{"formula": "Ga on Ta's site in amorphous Ta50Si20N30", "case": "mean over sites", "xc": "RPBE on r²SCAN geometries", "remark": "not checked against measurements; a learned potential made the glass; some hops end in hardly any well; only 2 sites gave a value; sites were chosen for an easy hop of the host's atom", "Em into a neighbouring V_Ta [eV]": 0.72, "ΔQ relative to Ta self-diffusion (ΔEm − Eb, vacancy mechanism, Eb > 0 for attraction) [eV]": -1.29}
{"formula": "substitutional Bi on the Ta site in amorphous Ta50C25N25", "case": "averaged over sites", "xc": "r2SCAN", "remark": "not checked against measurements; a learned potential made the glass; only 1 site gave a value; sites were chosen for an easy hop of the host's atom", "Em into a neighbouring V_Ta [eV]": 0.13}
{"formula": "substitutional Be on the Ta site in amorphous Ru37Ta37N26", "case": "averaged over sites", "xc": "PBEsol on r²SCAN geometries", "remark": "not checked against measurements; a learned potential made the glass; only 1 site gave a value; sites were chosen for an easy hop of the host's atom", "Em into a neighbouring V_Ta [eV]": 0.00}